Calculated properties

surface reaction CH2OH_ads → CH2_ads + OH_ads over Ru(10-15) / harmonic transition-state theory on rev-vdW-DF2 (remark: this method missed its lab check on barriers) / log10 of the forward rate constant in s⁻¹ at 200 °C 8.4 / log10 of the forward rate constant in s⁻¹ at 300 °C 9.3 / log10 of the forward rate constant in s⁻¹ at 400 °C 9.9 / log₁₀(k_−1/s⁻¹), reverse step, per site with θ = 1 for each reacting adsorbate, T = 300 °C -1.0